* N2H4(ads) → NH2NH(ads) + H(ads) on Ir(111) with 1.9 nm⁻² of preadsorbed hexafluoroacetylacetonate, 1.61 nm² cell, hfac: hexafluoroacetylacetonate: optB88-vdW//rev-vdW-DF2 (remark: the same calculation in rev-vdW-DF2 missed its lab check on clean surfaces' barriers; the barrier may be too high, as the path starts above the reactants' lowest state; the clean surface's cell may differ in width) ETS(covered) − ETS(clean), both relative to the gas phase -0.21 eV
* a-In-Ga-O (cation ratio In:Ga = 1:5), Ga atom (bonded to 4 O; 3.07 Å from the defect) at interstitial H (charge -1; as H on metal; nearest metals In at 1.7 Å, Ga at 2.3 Å, Ga at 2.7 Å, Ga at 2.9 Å and Ga at 3.0 Å): r2SCAN (remark: not checked against measurements; a learned potential made the glass; usually not the lowest form at this charge; includes a lasting rearrangement of the glass; without the cell's charged background, about 0.2 eV higher per unit of positive charge; with the core hole its sign may differ) ΔEB(Ga 1s, initial state) with respect to the pristine-film Ga average -0.33 eV, initial-state Ga 1s core-level shift (CLS) from the same atom's binding energy in the pristine structure -0.39 eV
* Ge–O rupture in Ge(GeH3)2(OH)–OGeH3 by OH⁻ in aqueous medium (cluster model, native GeOx), 3 additional explicit water molecules, 1 M etchant, associative mechanism: ωB97M-V/C-PCM//B3LYP-D4 (remark: this method missed its lab check; the change with temperature is unreliable) base-10 logarithm of the per-bond Eyring rate in s⁻¹ at 80 °C and an etchant concentration of 1 mol L⁻¹ 6.2
* alpha-quartz GeO2 [P3121], F on O's site next to Y on Ge's site, charge 0, atom: F with 1 Ge at 1.82 Å and 1 Y at 2.21 Å, part of the defect: HSE06 ΔSCF on r²SCAN geometries (remark: such values missed their lab check, which had only other elements) F 1s XPS chemical shift vs. F on the O site (q = +1) -1.33 eV
* clean Cu(110), ordered monolayer of the thiol C10H5F17S (R-SH → RS* + ½ H2, R = 1H,1H,2H,2H-perfluorodecyl), molecules packed at 3.19 per nm², 2 to a cell: rev-vdW-DF2 (remark: without the metal adatoms that real thiolates bind) n(gauche) for the tail bonds 0 per cell, average number of molecule–surface bonds 2 per molecule, mean molecule–substrate sulfur–copper bond distance 2.26 angstrom
* reaction 9 Cu(P(CH3)3)(acac)(g) + 13 Al(CH3)3(g) → Cu9Al4(s) + 9 Al(acac)(CH3)2(g) + 9 P(CH3)3(g) + 21 CH3(g), acac: acetylacetonate: ωB97M-V with measured sublimation enthalpies and rev-vdW-DF2's formation energy of the solid (remark: this method missed its lab check) ΔrH(298 K) 12.59 eV
* m-ZrO2, C interstitial, net spin moment: 1 μB for charge -1, 0 μB for charge -2, metastable defect configuration for charge -1: HSE06 + one-dimensional multiphonon theory (remark: one charge is never the lowest (negative U); the host also self-traps holes; from an extrapolated curve; other routes probably dominate; such values missed their lab check badly, and real capture can be far faster) σp (direct multiphonon, 300 K, q = -2) 8.8e-24 cm², σp (direct multiphonon, 150 K, q = -2) 1.5e-24 cm², σp (direct multiphonon, 450 K, q = -2) 1.1e-22 cm², hole capture coefficient Cp at 300 K by direct multiphonon capture, initial charge state -2 5.6e-17 cm³/s, thermal activation energy of σp near 300 K, hole capture by the defect in charge state -2 0.13 eV
* Sb2Te3, Sb PKA, tetradymite-type (R-3m), 6-fold Te coordination of the PKA, 140 atoms, 0 K, r2SCAN+rVV10 lattice constants, PKA direction [-0.49 -0.51 1 -0.26] in four-index hexagonal notation, 24° from the nearest PKA→neighbour bond vector, passing 1.3 Å from the Te atom 2.9 Å along its path, one run with E_PKA = 13.1 eV: RPBE on r²SCAN geometries (remark: not checked against measurements) total formation energy of the relaxed residual defects 3.04 eV
* alpha-Al2O3, substitutional Mg on the Al site next to substitutional Zn on the Al site, charge +1, spin 3/2, about C1 symmetry, nucleus: Al with 6 O at 1.83 to 1.99 Å, 6.6 Å from the atom with the most spin: DD-PBE0 on HSE06 geometries aluminum-27 nuclear quadrupole coupling eQV_zz/h -2.70 MHz, local spin population from Voronoi analysis -0.008 electrons
* added Rh atom in a-TeO2, charge state 0, averaged over cells: PBEsol on r²SCAN geometries (remark: not checked against measurements; a learned potential made the glass; a lower path may be missing) ΔE‡ for 10 Å migration from the lowest-energy site 2.13 eV
* gaseous V(C8H7F3NO2)3 (C8H7F3NO2 has SMILES Cc1nc(C=C([O-])C(F)(F)F)oc1C), from the crystal with space group P21/c, 4 formula units per primitive cell: rev-vdW-DF2 electric dipole moment 8.89 D, average vanadium–oxygen bond length 1.955 angstrom, average vanadium–nitrogen bond length 2.106 angstrom
* 1L MoS2 covered by amorphous Al2O3, Mo atom (bonded to 5 S at 2.36 to 2.38 Å; 2.4 Å from the defect's centre; 3.0 Å into the monolayer MoS2 from the other interface) at an S vacancy (charge 0; 1.6 Å into the monolayer MoS2 from the interface) in a stack: HSE06 ΔSCF on HSE06+D3(BJ) geometries (remark: atoms' shifts narrowly missed their lab check; one small model of the interface) ΔEB(Mo 3d) relative to the mean defect-free monolayer MoS2 line -0.09 eV
* ordered Ga0.25Al0.75P [P-43m, no. 215], substitutional S on the P site, chemically ordered alloy: r2SCAN sulfur Bader net charge at a total defect charge of +1 -1.51 e
* silanol-terminated SiO2 (α-cristobalite, (101) face) with 4.9 single ≡Si–OH sites per nm², C atom (in C10H10LaO3; bonded to H, O and 2 C; one of 2 alike) of the adsorbed product of the step O-La(C5H5)2* + O3 → O-La(C5H5)(C5H5O3)* (earlier: LaCp3 binds at O-H and loses Cp as CpH), adsorption density 0.61 nm⁻²: HSE06 ΔSCF on r²SCAN+rVV10 geometries (remark: its lab check passed, but had no case like this; the product may have lower forms; less sure, as electrons probably drifted into a level that the hole pulls down) C 1s binding energy (referenced to the vacuum level of the adsorbate-free surface, calibrated to one measured line) 291.45 eV
* YAG (Al5Y3O12), K interstitial: r2SCAN potassium Bader net charge at a total defect charge of +1 0.71 e
* polar orthorhombic Pca21 phase of ZrO2 with selenium on 6.25% of the anion sites, Zr32O60Se4 cell at zero stress, coherent polarization reversal along the Pbcm pathway, O ions moving across the cation planes: r²SCAN+rVV10 (remark: this method missed its lab check; real films switch at far lower fields) Ec (intrinsic, max. path slope, forward) 11.1 MV/cm, intrinsic coercive field from the maximum slope of the switching path, backward 11.1 MV/cm
* rutile TiO2 with 1 Gd for Ti and 1 interstitial H in 16 formula units, lowest arrangement found, stress-free, space group P1, the ideal rutile cell's axes a ≤ b, single domain at 0 K and fixed strain: PBEsol (remark: the same calculation in r2SCAN+rVV10 missed its lab check; the rutile cell can't hold a distortion that may lower it; the cell is polar, so this may be a frozen ferroelectric's response; undoped rutile TiO2 comes out much too soft) Tr(ε_static)/3 196, static dielectric tensor component εaa 141, b-axis static k value 183, total (ionic + electronic) dielectric constant in the c direction 263
* a-Si3N4 slab carrying 4.3 F and 4.3 NH per nm² of surface, etch step ClF3(g) → ClF2 (on a further N) + F (on the site's own Si), with none of the surface's bonds parted (the first reaction of ClF3 near the Si-N back bond of (*N)SiF3; once the site has reacted with 2 HF), initial-state d(Si–F) = 1.57, 1.58, 1.58 Å, d(Si–N) = 1.67 Å, 1.16 nm² surface cell: r²SCAN+rVV10 (remark: not checked against measurements; one patch of a glass that a learned potential made; one site of one small amorphous model; the surface is metastable, as it has a lower form) E_ads = E(surface + reactant) − E(surface) − E(reactant) -1.21 eV
* the gas-phase oxidative addition Ru(CO)3 + GeH4 → RuH(GeH3)(CO)3: r²SCAN-D4//ωB97X-D3(BJ) (remark: the same calculation in ωB97M-V missed its lab check on transition metals' reaction enthalpies) heat of reaction ΔH at 298 K -163.6 kJ/mol
* surface reaction CH2CHCHN(CH2)CH2(a) → CH2NCH2(a) + CH2CHCH(a) on Si-terminated NiSi2(111) with O preadsorbed at 7.8 atoms nm⁻², slab cell with a surface area of 1.15 nm²: harmonic transition-state theory on optB88-vdW//rev-vdW-DF2 (remark: the same calculation in rev-vdW-DF2 missed its lab check on clean surfaces' barriers; the surface itself rearranges; the layer rearranges into a lower form than its reference; an adsorbed state may be short-lived; the layer has a lower arrangement that the search missed; counts from the reactant's rearranged layer; the search may have missed a lower arrangement of the layer; may include a further rebuilding of the surface) 200 °C forward rate constant, log10(k/s⁻¹) -2.0, 300 °C forward rate constant, log10(k/s⁻¹) 0.7, 400 °C forward rate constant, log10(k/s⁻¹) 2.6
* InGaZnO4 (R3m) with As on 11.1% of the Zn sites (1.4×10²¹ cm⁻³), crystal with Ga and Zn in separate layers, periodic array of neutral dopants, at the undoped r2SCAN lattice, site symmetry 1, no spin-orbit coupling: HSE06 on r²SCAN geometries (remark: this method missed its lab check; another form is close in energy, and other methods may prefer it) computed shift in band-gap energy when the undoped host is given as many electrons, balanced by a uniform positive background charge -0.130 eV, optical band gap widening (undoped host, same electron concentration, jellium background) 1.257 eV, optical effective mass of the undoped host with the same number of electrons added in a jellium background 0.443 m_e, unscreened free-carrier plasma energy of the undoped crystal with as many electrons and a uniform neutralising background 2.06 eV
* the gas-phase oxidative addition RuCl2(CO)2 + SiH2Cl2 → RuH(SiHCl2)Cl2(CO)2: ωB97X-D3(BJ) (remark: a species has a lower, rearranged form; a species has a lower isomer) change in entropy from reactants to products at 298 K and 1 bar -173.9 J/(mol K), change in zero-point energy on reaction 4.1 kJ/mol
* the first intermediate in the aqueous cleavage of the Si-O bond of SiF3-OSn(OH)3 (a cluster model of a silicate of Sn) by OH⁻, 3 further explicit waters, etchant at 1 mol/L, associative path; at this point: adduct: ωB97M-V/SMD//B3LYP-D4 Wiberg bond order (WBO) of the silicon–oxygen bond to the leaving group 0.78, IAO partial charge of the central Si 1.97 e, IAO partial charge of the leaving oxygen atom -1.05 e
* rutile (TiO2), substitutional Ta on the Ti site, charge 0, spin 1/2, about C2v symmetry, nucleus: Ti with 6 O at 1.86 to 2.03 Å, 2.86 Å from the atom with the most spin, the higher in isotropic coupling's size of 2 such: r²SCAN on HSE06 geometries (remark: not checked against measurements; the defect's images may have set the spin's place) nuclear quadrupole coupling constant CQ of ⁴⁷Ti 22.2 MHz